Simulation summary

Task: estimate the HSE06-D3(BJ)//r²SCAN+rVV10 result for the etch step *TiF2 + HCl(g) → *TiF2-Cl + H (on 1 O) (HCl splitting its H-Cl bond) on fluorinated anatase TiO2(101), with 5.2 terminal F and 5.2 bridging F per nm² (1.16 nm² cell) (remark: not checked against measurements).
Answer: reaction barrier measured from the adsorbed initial state 1.55 eV, ETS (relative to separated reactants) 1.34 eV, back-reaction barrier 0.11 eV and Ea,overall (largest value of later-state energy minus earlier-state energy) 1.55 eV

Task: estimate the RPBE//r²SCAN+rVV10 result for the ligand transfer F* + AlH(CH3)2 → H* + AlF(CH3)2, which hands H to a top La atom (originally bonded to 9 F) on LaF3(0001) (1.33 nm² cell) (remark: r2SCAN+rVV10 missed its lab check on barriers; a higher saddle may lie on the way; a lower path may exist; other bonds change too; the barrier may be largely the molecule's release from another site; the saddle may be that of another motion).
Answer: reaction barrier with respect to the adsorbed reactant 0.92 eV, ETS relative to the separated reactants 0.20 eV, reverse reaction barrier with the products still adsorbed 0.50 eV and maximum energy climb along the path through desorption, from any state to a later one 1.14 eV

Task: estimate the rev-vdW-DF2//r²SCAN+rVV10 result for the reaction C2H5* → H* + C2H4(g) (β-hydride elimination; the group's β H atom goes to a surface Al atom that is two bonds from its site) at two neighbouring top atoms (Al-C2H5 and Al-H) on H-precovered AlN(0001), reaction site excepted (H on three top atoms in four, 1.00 nm² cell) (remark: not checked against measurements).
Answer: activation energy 0.92 eV, reverse activation barrier measured from the adsorbed final state 0.02 eV and overall barrier height, largest energy difference between any state and a later, higher one, counting desorption 1.87 eV

Task: estimate the r²SCAN+rVV10 result for the etch step (*Cl)2(*O)2(*OH)3YCl → the surface without it + YCl3(g) (YCl3 leaving; once the site has reacted with 3 HCl) on bare C-type (bixbyite) Y2O3(111) (1.94 nm² cell) (remark: not checked against measurements; it's only for a move to another site; the saddle may be that of another motion).
Answer: activation energy 2.29 eV, E(TS) − E(adsorbed products) 0.59 eV and overall activation barrier including desorption (largest uphill energy difference from any state to a later one) 5.58 eV

Q: What does HSE06-D3(BJ)//r²SCAN+rVV10 give for the ligand transfer F* + SiCl3(CH3) → Cl* + SiFCl2(CH3), which hands Cl to a top Sc atom (originally bonded to 5 F) on (100) ScF3 at the fivefold site (1.62 nm² cell) (remark: r2SCAN+rVV10 missed its lab check on barriers; the barrier may be largely the molecule's release from another site)?
A: The reaction barrier with respect to the adsorbed reactant is 0.37 eV, the ETS relative to the separated reactants is -0.45 eV and the reverse reaction barrier with the products still adsorbed is 0.45 eV.

Task: estimate the r²SCAN+rVV10 result for the etch step (*Ge)GeBr3 → *GeBr + GeBr2(g) (GeBr2 leaving; once the site has reacted with 2 HBr) on H-terminated Ge(100)-(2×1) (one H per dimer atom) (1.28 nm² cell) (remark: this method missed its lab check on barriers; the products lie above the transition state; the saddle covers only part of the step).
Answer: activation energy 0.69 eV and overall activation barrier including desorption (largest uphill energy difference from any state to a later one) 1.09 eV

Q: What does HSE06-D3(BJ)//r²SCAN+rVV10 give for the reaction O-SnCl3* + H2O → O-SnCl2(OH)* + HCl (co-reactant's ligand exchange; following O-H* + SnCl4 → O-SnCl3* + HCl; the grafted Sn is bonded to one O and two OH of the surface) on β-phase Ga2O3(010) surface after hydroxylation, with areal densities of 5.8 nm⁻² for terminal OH and 5.8 nm⁻² for bridging OH (1.37 nm² cell) (remark: r2SCAN+rVV10 missed its lab check on barriers; a higher saddle may lie on the way; the barrier may be largely the molecule's release from another site; the products lie above the transition state; the saddle covers only part of the step)?
A: The activation energy with respect to the adsorbed reactant is 1.12 eV, the TS energy vs. separated reactants is 0.34 eV and the overall barrier height, largest energy difference between any state and a later, higher one, counting desorption is 1.42 eV.

Q: What does rev-vdW-DF2//r²SCAN+rVV10 give for the etch step *Al + *OH + HI(g) → *Al-I + H2O(g) (HI turning OH into H2O) on OH-terminated a-Al2O3, 7.2 OH/nm² (1.11 nm² cell) (remark: not checked against measurements; a higher saddle may lie on the way; a lower path may exist; one patch of a glass that a learned potential made; other bonds change too; the saddle covers only a later part of the step; the surface is metastable, as it has a lower form)?
A: The transition-state energy relative to the initial state of the path is 0.02 eV and the ETS relative to the separated reactants is -0.47 eV.

Q: What does r²SCAN+rVV10 give for the ligand transfer Cl* + Sn(acac)2 → acac* + SnCl(acac), which hands acac to a top Ni atom (originally bonded to 5 Cl) on NiCl2(10-14) (1.44 nm² cell) (remark: this method missed its lab check on barriers; a lower path may exist; crowded by its periodic images; no saddle was found; the barrier may be largely the molecule's release from another site)?
A: The reaction barrier with respect to the adsorbed reactant is 1.25 eV.

Q: What does RPBE//r²SCAN+rVV10 give for the etch step (*AsH)(*Cl)GaCl2 → the surface without it + GaCl3(g) (GaCl3 leaving; once the site has reacted with 3 HCl) on In0.5Ga0.5As(110) (clean surface) (1.46 nm² cell) (remark: not checked against measurements; no saddle was found; the alloy is an ordered stand-in)?
A: The activation energy is 0.51 eV.

Task: estimate the rev-vdW-DF2//r²SCAN+rVV10 result for the reaction O-H* + O-La(OH)2* → (O)2La(OH)* + H2O (condensation; following O-H* + LaCp3 → O-La(C5H5)2* + CpH and then O-La(C5H5)2* + H2O → O-La(C5H5)(OH)* + CpH and then O-La(C5H5)(OH)* + H2O → O-La(OH)2* + CpH; the grafted La is bonded to one O and two OH of the surface) on hydroxylated hexagonal La2O3(0001), with 10.0 OH per nm² (1.20 nm² cell) (remark: not checked against measurements).
Answer: activation energy 0.52 eV, reverse activation barrier measured from the adsorbed final state 0.00 eV and overall barrier height, largest energy difference between any state and a later, higher one, counting desorption 1.40 eV

Q: What does r²SCAN+rVV10 give for the reaction F* + SiMe3* → SiMe3F (ligand's removal by a reducing agent's fragment; following SiMe3F → SiMe3* + F*; the grafted Si is bonded to three W of the surface) on unpassivated W(110) surface (1.13 nm² cell) (remark: not checked against measurements)?
A: The activation energy is 0.79 eV.

Q: What does PBE0-D3(BJ) on r²SCAN+rVV10 geometries give for the reaction Si-O + HBr → Si-Br + H-O of one molecule with one Si-O bond in Si30C10O55H30 model of organosilicate glass (SiCOH) with a methyl-to-silicon ratio of 1:3 (at the bond with the lowest transition state found) (remark: barely checked against measurements; the glass is a bond-switching model; probably about 0.2 eV too low, to judge by coupled cluster on molecules; the attacked bond doesn't fully break)?
A: The activation barrier ΔE‡ referenced to the molecule's most stable precursor state at the bond is 1.11 eV.

Task: estimate the RPBE//r²SCAN+rVV10 result for the ligand transfer O* + GeF4 → O-GeF3* + F*, which hands F to a top Mo atom (originally bonded to 6 O) on bare (010) face of alpha-phase MoO3 (1.29 nm² cell) (remark: not checked against measurements; the slab may be too thin).
Answer: reaction barrier with respect to the adsorbed reactant 1.11 eV, ETS relative to the separated reactants 1.47 eV, transition-state energy relative to the final state, ETS − EFS 0.11 eV and overall barrier height, max(Ej − Ei) for state j after state i 1.47 eV

Task: estimate the rev-vdW-DF2//r²SCAN+rVV10 result for the reaction AlMe* → Al* + Me* (further dissociation; following AlMe3 → AlMe2* + Me* and then AlMe2* → AlMe* + Me*; the grafted Al is bonded to three Co of the surface) on bare Co(0001) (0.84 nm² cell) (remark: not checked against measurements).
Answer: activation energy 1.24 eV and reverse barrier height Eb,rev 0.50 eV

Q: What does rev-vdW-DF2//r²SCAN+rVV10 give for the reaction SiH3(NiPr2) → SiH3* + NiPr2* (dissociative adsorption) on bare HfO2(-111) (monoclinic) (1.31 nm² cell) (remark: r2SCAN+rVV10 missed its lab check on barriers; a higher saddle may lie on the way)?
A: The ΔE‡ relative to the adsorbed reactants is 0.06 eV, the energy of the transition state with respect to the infinitely separated reactants is -1.08 eV, the energy barrier in the reverse direction is 0.03 eV and the overall kinetic barrier (largest E_later − E_earlier over all pairs of states) is 0.06 eV.